First-principles data

compound, symmetry, system, method, remark, result, experiment
Ag5Sn, P2/m, -, optB88-vdW, -, electronic density of states near the Fermi level (within about 0.4 eV) 0.295 states/eV per atom, -
Hf2Ta3NbN6, P-6m2, -, DFT (PBEsol), -, electronic density of states near the Fermi level (within about 0.4 eV) 0.265 states/eV per atom; Voigt–Reuss–Hill shear modulus 200.0 GPa; E_VRH 498.6 GPa; elastic constant C11 615.9 GPa; elastic constant C12 201.6 GPa; elastic constant C13 166.2 GPa, -
V2S, P4/nmm, -, r²SCAN+D3(BJ), -, electronic density of states near the Fermi level (within about 0.4 eV) 0.664 states/eV per atom, -
HfSnS2Se2, "Cm, monoclinic", -, vdW-DF3-opt2, -, electronic density of states near the Fermi level (within about 0.4 eV) 0.252 states/eV per atom, -
Cu-Ag-In compound CuAgIn, "Cc, monoclinic", -, MS0, -, electronic density of states near the Fermi level (within about 0.4 eV) 0.209 states/eV per atom, -
V8Te3Se, "I4mm, tetragonal", -, rVV10, -, electronic density of states near the Fermi level (within about 0.4 eV) 0.877 states/eV per atom; Voigt–Reuss–Hill shear modulus 22.77 GPa; E_VRH 61.02 GPa; maximum phonon frequency at Γ (simulation cell) 304.7 cm^-1; alloy formation enthalpy from the P4/nmm parent compounds V2Se and V2Te 2.761 meV atom⁻¹; Poisson's ratio (Voigt–Reuss–Hill average) 0.340, -
Sc-Co-Ni-Zn compound Sc6Co3NiZn2, "I4mm, tetragonal", -, DFT-LDA, -, electronic density of states near the Fermi level (within about 0.4 eV) 0.682 states/eV per atom; largest local magnetic moment (spin contribution) 0.000 μ_B, -
gold silver indium antimonide Au2Ag8InSb, "C2/m, monoclinic", -, HSE03, doubtful, electronic density of states near the Fermi level (within about 0.4 eV) 0.223 states/eV per atom; alloy formation enthalpy from the Cmmm parent compounds AuAg4In and AuAg4Sb -0.641 meV atom⁻¹, -
Pb4Se5S3, Cm, -, rSCAN, -, electronic density of states near the Fermi level (within about 0.4 eV) 0.511 states/eV per atom, -
chromium cobalt gallium carbide CrCo2GaC, "P4/mmm, tetragonal", -, r2SCAN meta-GGA, -, electronic density of states near the Fermi level (within about 0.4 eV) 0.559 states/eV per atom; spin polarisation near the Fermi level -30.59 %; largest local magnetic moment (spin contribution) 1.723 μ_B, -
Nb-Pd-Au compound Nb6PdAu, "Pm-3, cubic", -, HSE03, -, electronic density of states near the Fermi level (within about 0.4 eV) 0.951 states/eV per atom, -
palladium indium antimonide Pd9InSb2, "P-3m1, trigonal", +2.25% shear strain between [0001] and [1-100], r²SCAN+SOC, -, electronic density of states near the Fermi level (within about 0.4 eV) 0.359 states/eV per atom; ΔE vs. the undeformed cell 1.214 meV atom⁻¹; τ_shear 1.079 GPa, -
YMn2Si2, Fmmm, -, AM05, -, electronic density of states near the Fermi level (within about 0.4 eV) 0.653 states/eV per atom; spin polarisation near the Fermi level -9.57 %; largest local magnetic moment (spin contribution) 1.935 μ_B, YMn2Si2 (I4/mmm): ordered moment = 2.4 μB (for Mn)
La3Zn3Si2Ge, "R32, rhombohedral", -, HSE06 hybrid DFT, -, electronic density of states near the Fermi level (within about 0.4 eV) 0.504 states/eV per atom; Voigt–Reuss–Hill shear modulus 62.09 GPa; E_VRH 147.1 GPa; maximum phonon frequency at Γ (simulation cell) 327.7 cm^-1; alloy formation enthalpy from the P-6m2 parent compounds LaZnSi and LaZnGe -0.448 meV atom⁻¹; Poisson's ratio (Voigt–Reuss–Hill average) 0.185, -
B2 VRu, "Pm-3m, cubic", -, BEEF-vdW, -, electronic density of states near the Fermi level (within about 0.4 eV) 1.767 states/eV per atom, -
BaAgO2, P4/mmm, -, HSEsol, -, electronic density of states near the Fermi level (within about 0.4 eV) 0.129 states/eV per atom, -
palladium copper silver oxide Pd3CuAg2O6, "P2/m, monoclinic", on the lattice of Pd3Ag2AuO6, r2SCAN meta-GGA, -, electronic density of states near the Fermi level (within about 0.4 eV) 0.432 states/eV per atom, -
niobium titanium tin sulfide Nb2TiSnS8, "P-1, triclinic", "+3% uniaxial strain along [001], other dimensions held", rVV10, -, electronic density of states near the Fermi level (within about 0.4 eV) 0.416 states/eV per atom; ΔE vs. the undeformed cell 6.649 meV atom⁻¹; uniaxial tensile stress (negative in compression) 3.288 GPa, -
TiAg, P4/mmm, -, SG4, -, electronic density of states near the Fermi level (within about 0.4 eV) 1.203 states/eV per atom; maximum phonon frequency at Γ (simulation cell) 265.6 cm^-1, -
Fe-Ru-Pt compound FeRuPt2, "P4/mmm, tetragonal", -, PBEsol+SOC, -, electronic density of states near the Fermi level (within about 0.4 eV) 1.151 states/eV per atom; largest local magnetic moment (spin contribution) 2.858 μ_B; magnitude of the largest atomic orbital magnetic moment 0.070 μ_B, -
Ni8Li3Cu, P-3m1, -, r²SCAN+rVV10, -, electronic density of states near the Fermi level (within about 0.4 eV) 0.869 states/eV per atom; spin polarisation near the Fermi level -65.14 %; largest local magnetic moment (spin contribution) 0.658 μ_B; alloy formation enthalpy from the P-3m1 parent compounds Ni2Cu and Ni2Li -19.57 meV atom⁻¹, -
Ta2W2S7Se, "P3m1, trigonal", -, optB86b-vdW, -, electronic density of states near the Fermi level (within about 0.4 eV) 0.440 states/eV per atom, -
barium calcium ruthenium oxide Ba3CaRu2O9, "P-3m1, trigonal", -, HSE06 hybrid DFT, -, electronic density of states near the Fermi level (within about 0.4 eV) 0.438 states/eV per atom, -
Ti2C, Pbcn, -, rMS-RPBEl, -, electronic density of states near the Fermi level (within about 0.4 eV) 0.742 states/eV per atom, -